Calculated properties

CdSb2S3I2 (space group C2/m) by HSE06 -> calculated smallest direct gap 1.93 eV